Computed values

Task: estimate the r2SCAN+rVV10 result for an otherwise bare NiSi(010) slab (Pnma, with b the smallest lattice parameter) carrying 14.2 O adatoms per nm² (1.13 nm² slab cell) (remark: a rebuilt layer, which a real surface needn't reach; from a provisional projection; the starting surface has a lower form).
Answer: ⟨ICOHP⟩ of intact Si–Ni back bonds, before modification, surface Si sites taking up 3 added O -2.17 eV and ⟨ICOHP⟩ of intact Si–Ni backbonds, after modification, surface Si with 3 added O -1.61 eV